Computed values

[MS1] tungsten digermanide [No. 180]: V/N = 14.9 Å³/atom